DFT results

| formula | space group | theory | shear modulus G [GPa] | modulus of elasticity [GPa] |
|---|---|---|---|---|
| orthorhombic B2 Nb1 Re1 | Amm2, no. 38 | r2SCAN | 180 | 454 |